Ga3C (R-3m); RPA@r2SCAN (remark: doubtful: it includes the strain energy of another functional's geometry); formation energy: 0.44 eV per atom